Calculations on the reactant complex (RC) for the ligand-exchange reaction RuF5 + SiH3N(CH3)2 → Ru(N(CH3)2)F4 + SiH3F in the gas phase (quartet state) with ωB97M-V//ωB97X-D3(BJ) (remark: not checked against measurements) yield an enthalpy change from the free reactants at 298 K of -225.2 kJ mol⁻¹.

Calculations on the reactant complex of the gas-phase abstraction Ti(N(CH3)2)2Cl2 + H → Ti(N(CH3)2)2Cl + HCl (spin doublet) with r2SCAN-D4//ωB97X-D3(BJ) (remark: not checked against measurements) yield an enthalpy change from the free reactants at 298 K of -35.9 kJ mol⁻¹.

Calculations on the post-reaction complex of the gas-phase protolysis MoHCl3 + H2 → MoH2Cl2 + HCl (S = 1) with ωB97M-V//ωB97X-D3(BJ) (remark: not checked against measurements) yield an enthalpy change from the free reactants at 298 K of 102.6 kJ mol⁻¹.

Calculations on the product complex of the gas-phase protolysis Ta((CH3)3CN)(N(CH3)2)3 + CH3OH → Ta((CH3)3CN)(N(CH3)2)2(CH3O) + HN(CH3)2 (spin multiplicity 1) with PBE0-D3(BJ)//ωB97X-D3(BJ) (remark: not checked against measurements) yield an enthalpy change from the free reactants at 298 K of -105.9 kJ mol⁻¹.

With r2SCAN-D4//ωB97X-D3(BJ), we obtain for the pre-reactive complex in the gas-phase insertion reaction of ScBr3 with SiF2 to give Sc(SiBrF2)Br2 (spin multiplicity 1) (remark: not checked against measurements) an enthalpy change from the free reactants at 298 K of -115.3 kJ mol⁻¹.

With r2SCAN-D4//ωB97X-D3(BJ), we obtain for the reactant complex of the gas-phase silylation CuI + SiH2Cl2 → Cu(SiHCl2) + HI (singlet) (remark: not checked against measurements) an enthalpy change from the free reactants at 298 K of -95.5 kJ mol⁻¹.

With PW6B95-D3(BJ)//ωB97X-D3(BJ), we obtain for the reactant complex of the gas-phase reaction Hf(MeCp)2(CH3)2 + SiF(OH)(OSiH3)2 → Hf(OSiF(OSiH3)2)(MeCp)(CH3)2 + MeCpH (singlet; second reactant: a molecular model of a silanol beside a fluoride; surface modeled: silica; MeCpH: 1-methylcyclopentadiene) (remark: not checked against measurements) an enthalpy change from the free reactants at 298 K of -35.5 kJ mol⁻¹.

With r2SCAN-D4//ωB97X-D3(BJ), we obtain for the product complex of the gas-phase abstraction Ni(tmeda)Cl2 + F → Ni(CH3N(CH2)CH2CH2N(CH3)CH3)Cl2 + HF (doublet; tmeda: tetramethylethylenediamine) (remark: not checked against measurements; spin-contaminated) an enthalpy change from the free reactants at 298 K of -298.8 kJ mol⁻¹.

With PBE0-D3(BJ)//ωB97X-D3(BJ), we obtain for the reactant complex of the gas-phase abstraction Pt(MeCp)(CH3)3 + F → Pt(MeCp)(CH2)(CH3)2 + HF (spin doublet) (remark: not checked against measurements) an enthalpy change from the free reactants at 298 K of -181.8 kJ mol⁻¹.

With r2SCAN-D4//ωB97X-D3(BJ), we obtain for the product complex of the gas-phase abstraction WH2Cp2 + O → WHCp2 + OH (S = 1) (remark: not checked against measurements; strong spin-orbit coupling is left out) an enthalpy change from the free reactants at 298 K of -366.5 kJ mol⁻¹.

With ωB97M-V//ωB97X-D3(BJ), we obtain for the gas-phase RhCl3···BBr3 adduct formed prior to ligand exchange to RhBrCl2 and BBr2Cl (spin multiplicity 1) (remark: not checked against measurements; a ground state's spin is unsure) an enthalpy change from the free reactants at 298 K of -69.1 kJ mol⁻¹.

Calculations on the reactant complex of the gas-phase protolysis Cu(dmap)2 + HN(CH3)2 → Cu(N(CH3)2)(dmap) + Hdmap (doublet; Hdmap: 1-dimethylamino-2-propanol, dmap: 1-dimethylamino-2-propoxide) with PBE0-D3(BJ)//ωB97X-D3(BJ) (remark: not checked against measurements) yield an enthalpy change from the free reactants at 298 K of -30.7 kJ mol⁻¹.

With ωB97M-V//ωB97X-D3(BJ) (ωB97X-V for some structures), we obtain for the gas-phase WH3(O)Cl···BH3 adduct formed prior to ligand exchange to WH4(O) and BH2Cl (spin multiplicity 1) (remark: not checked against measurements) an enthalpy change from the free reactants at 298 K of -124.0 kJ mol⁻¹.

Calculations on the product complex of the gas-phase reaction CoCp2 + SiF(OSiH3)3 → CoCpF + Si(OSiH3)3(cyclo[CHCHCHCHCH]) (doublet; second reactant: a molecular model of a fluoride; surface modeled: silica) with PBE0-D3(BJ)//ωB97X-D3(BJ) (remark: not checked against measurements) yield an enthalpy change from the free reactants at 298 K of 131.6 kJ mol⁻¹.

Calculations on the reactant complex of the gas-phase protolysis InF2I + HI → InFI2 + HF (singlet) with ωB97M-V//ωB97X-D3(BJ) (remark: not checked against measurements) yield an enthalpy change from the free reactants at 298 K of -38.7 kJ mol⁻¹.

Calculations on the reactant complex of the gas-phase protolysis Ta((CH3)3CN)(N(CH3)2)3 + CH3CH(CH3)OH → Ta(CH3CH(CH3)O)((CH3)3CN)(N(CH3)2)2 + HN(CH3)2 (spin multiplicity 1) with PW6B95-D3(BJ)//ωB97X-D3(BJ) (remark: not checked against measurements) yield an enthalpy change from the free reactants at 298 K of -34.3 kJ mol⁻¹.

With ωB97M-V//ωB97X-D3(BJ), we obtain for the pre-reaction complex of the gas-phase protolysis W(OH)3Cl2 + H2O → W(OH)4Cl + HCl (spin doublet) (remark: not checked against measurements; strong spin-orbit coupling is left out) an enthalpy change from the free reactants at 298 K of -62.3 kJ mol⁻¹.

Calculations on the BBr2Cl···Al(CH3)2Br product complex formed by gas-phase ligand exchange between BBr3 and Al(CH3)2Cl (spin multiplicity 1) with PW6B95-D3(BJ)//ωB97X-D3(BJ) (remark: not checked against measurements) yield an enthalpy change from the free reactants at 298 K of -44.3 kJ mol⁻¹.

With PW6B95-D3(BJ)//ωB97X-D3(BJ), we obtain for the pre-reaction complex of the gas-phase protolysis Al(CH3)2Cl + CH3SH → Al(CH3S)(CH3)2 + HCl (spin multiplicity 1) (remark: not checked against measurements) an enthalpy change from the free reactants at 298 K of -70.2 kJ mol⁻¹.

Calculations on the product complex of the gas-phase ligand exchange Ir(acac)(cod) + AlCl3 → Ir(cod)Cl + Al(acac)Cl2 (singlet; acac: acetylacetonate, cod: 1,5-cyclooctadiene) with r2SCAN-D4//ωB97X-D3(BJ) (remark: not checked against measurements) yield an enthalpy change from the free reactants at 298 K of -180.8 kJ mol⁻¹.

With PW6B95-D3(BJ)//ωB97X-D3(BJ), we obtain for the reactant complex of the gas-phase abstraction Ru(Me-amd)2(CO)2 + OH → Ru(CH3NC(CH3)NCH2)(Me-amd)(CO)2 + H2O (doublet; Me-amd: N,N'-dimethylacetamidinate) (remark: not checked against measurements) an enthalpy change from the free reactants at 298 K of -38.4 kJ mol⁻¹.

Calculations on the reactant complex of the gas-phase protolysis Pt(CH3)(cod)F + HF → Pt(cod)F2 + CH4 (singlet; cod: 1,5-cyclooctadiene) with r2SCAN-D4//ωB97X-D3(BJ) (remark: not checked against measurements) yield an enthalpy change from the free reactants at 298 K of -62.9 kJ mol⁻¹.

With ωB97M-V//ωB97X-D3(BJ), we obtain for an intermediate of the gas-phase ligand exchange Ni(CH2CHCH2)Cp + Al(N(CH3)2)3 → Ni(N(CH3)2)Cp + Al(CH2CHCH2)(N(CH3)2)2 (singlet, with both the old and the new bonds) (remark: not checked against measurements) an enthalpy change from the free reactants at 298 K of -62.3 kJ mol⁻¹.

With ωB97M-V//ωB97X-D3(BJ), we obtain for the product complex of the gas-phase oxygen transfer Mo(CH2CHCHCH2)2 + N2O → MoO(CH2CHCHCH2)2 + N2 (S = 1) (remark: not checked against measurements) an enthalpy change from the free reactants at 298 K of -290.1 kJ mol⁻¹.

Calculations on the gas-phase Al(CH3)2Cl···SiCl(CH3)3 adduct formed prior to ligand exchange to Al(CH3)Cl2 and Si(CH3)4 (spin multiplicity 1) with PW6B95-D3(BJ)//ωB97X-D3(BJ) (remark: not checked against measurements) yield an enthalpy change from the free reactants at 298 K of -48.7 kJ mol⁻¹.

Calculations on the product complex of the gas-phase ligand exchange TiCpCl3 + AlH3 → TiHCl3 + AlH2Cp (spin multiplicity 1) with r2SCAN-D4//ωB97X-D3(BJ) (remark: not checked against measurements) yield an enthalpy change from the free reactants at 298 K of -6.7 kJ mol⁻¹.

Calculations on the reactant complex of the gas-phase abstraction Rh(EtCp)(cod) + OH → Rh(cyclo[C(CHCH3)CHCHCHCH])(cod) + H2O (doublet; cod: 1,5-cyclooctadiene) with ωB97M-V//ωB97X-D3(BJ) (remark: not checked against measurements) yield an enthalpy change from the free reactants at 298 K of -68.0 kJ mol⁻¹.

With PW6B95-D3(BJ)//ωB97X-D3(BJ), we obtain for the pre-reaction complex of the gas-phase protolysis Nb(CH3)3Cl2 + CH3OH → Nb(CH3O)(CH3)2Cl2 + CH4 (spin multiplicity 1) (remark: not checked against measurements) an enthalpy change from the free reactants at 298 K of -24.2 kJ mol⁻¹.

Calculations on the reactant complex of the gas-phase abstraction Ir(EtCp)(CO)2 + Cl → Ir(cyclo[C(CHCH3)CHCHCHCH])(CO)2 + HCl (doublet) with PW6B95-D3(BJ)//ωB97X-D3(BJ) (remark: not checked against measurements) yield an enthalpy change from the free reactants at 298 K of -139.8 kJ mol⁻¹.

With r2SCAN-D4//ωB97X-D3(BJ), we obtain for an intermediate species in the vapor-phase ligand exchange of RuHCl(CO)3 with BH3 producing RuH2(CO)3 and BH2Cl (singlet spin state, old bonds retained alongside the new) (remark: not checked against measurements) an enthalpy change from the free reactants at 298 K of -154.3 kJ mol⁻¹.

Calculations on the reactant complex of the gas-phase protolysis ScBr3 + CH3CH2OH → Sc(CH3CH2O)Br2 + HBr (singlet) with PW6B95-D3(BJ)//ωB97X-D3(BJ) (remark: not checked against measurements) yield an enthalpy change from the free reactants at 298 K of -143.5 kJ mol⁻¹.

Calculations on the product complex of the gas-phase protolysis Pt(CH3)3Cp + HI → Pt(CH3)3I + CpH (singlet) with PBE0-D3(BJ)//ωB97X-D3(BJ) (remark: not checked against measurements) yield an enthalpy change from the free reactants at 298 K of -59.3 kJ mol⁻¹.